Simulation summary

formula; system; functional; remark; result
tetragonal (P4mm) BaTiO3(001) sandwiched between RuO2-terminated SrRuO3(001) electrodes under short-circuit conditions; 17 cation planes with BaO outermost, ε_biaxial = -1%, SrRuO3 (Pm-3m perovskite) strained to the film's in-plane cell, sharp-interface monodomain model; r²SCAN+rVV10; not checked against measurements; "mid-film ε_⊥ (vs. bulk clamped to the film's in-plane lattice) -1.2 %; bulk-averaged out-of-plane polar cation–anion offset Δz_bulk 0.17 Å"
shorted MIM structure with cobalt-terminated CoAl(001) plates and a (001)-oriented P4mm PbTiO3 insulator; 17-cation-layer film, PbO termination, CsCl-structured CoAl strained to the film lattice, abrupt monodomain model; r²SCAN+rVV10; not checked against measurements; "mid-film ε_⊥ (vs. bulk clamped to the film's in-plane lattice) -1.0 %; bulk-averaged out-of-plane polar cation–anion offset Δz_bulk 0.41 Å"
wurtzite ZnO(0001) thin-film capacitor with its top and bottom Rh(111) electrodes shorted together; 8 cation layers thick, fcc Rh strained to match the film, abrupt interfaces, single domain; r²SCAN+rVV10; not checked against measurements; "mid-film ε_⊥ (vs. bulk clamped to the film's in-plane lattice) 0.2 %; bulk-averaged out-of-plane polar cation–anion offset Δz_bulk 0.63 Å"
a shorted capacitor of tetragonal (P4mm) KNbO3 (001) between VN(001) electrodes; 17 cation planes thick, ending in KO, rock-salt VN strained to fit the film, abrupt single-domain model, polarity named as it started; r²SCAN+rVV10; "not checked against measurements; the film lost most of its polarization as it relaxed"; mid-film ε_⊥ (vs. bulk clamped to the film's in-plane lattice) -0.8 %
a shorted capacitor of tetragonal (P4mm) KNbO3 (001) between Pd(001) electrodes; 16 cation planes thick, ending in NbO2 below and KO above, fcc Pd strained to fit the film, abrupt single-domain model, polarized toward the top interface, reached by spontaneous reversal from the opposite polarity; r²SCAN+rVV10; not checked against measurements; "mid-film ε_⊥ (vs. bulk clamped to the film's in-plane lattice) 0.3 %; bulk-averaged out-of-plane polar cation–anion offset Δz_bulk 0.14 Å"
a shorted capacitor of wurtzite GaN (0001) between Ti-ended TiN(111) electrodes; 8 cation planes thick, rock-salt TiN strained to fit the film, abrupt single-domain model; r²SCAN+rVV10; "not checked against measurements; the electrode is strained by up to 6.6%"; mid-film ε_⊥ (vs. bulk clamped to the film's in-plane lattice) -0.1 %
a shorted capacitor of wurtzite GaN (0001) between Ti-ended TiC(111) electrodes; 8 cation planes thick, rock-salt TiC strained to fit the film, abrupt single-domain model; r²SCAN+rVV10; not checked against measurements; "mid-film ε_⊥ (vs. bulk clamped to the film's in-plane lattice) -0.1 %; bulk-averaged out-of-plane polar cation–anion offset Δz_bulk 0.64 Å"
short-circuited capacitor of tetragonal P4mm BaTiO3(001) with TiN(001) electrodes; 16 cation planes thick, ending in TiO2 below and BaO above, rock-salt TiN strained to fit the film, abrupt single-domain model, polarized toward the top interface; r²SCAN+rVV10; "not checked against measurements; the electrode is strained by up to 6.1%"; mid-film ε_⊥ (vs. bulk clamped to the film's in-plane lattice) -0.6 %
ferroelectric orthorhombic (Pca2_1) Hf0.5Zr0.5O2 (001) film sandwiched between short-circuited NiO2-terminated LaNiO3(001) electrodes; 8 cation planes thick, ordered alloy, cubic perovskite LaNiO3 strained to fit the film, abrupt single-domain model, polarization counted from cubic fluorite; r²SCAN+rVV10; "not checked against measurements; the electrode is strained by up to 6.2%; an electrode reconstructed"; mid-film ε_⊥ (vs. bulk clamped to the film's in-plane lattice) 0.0 %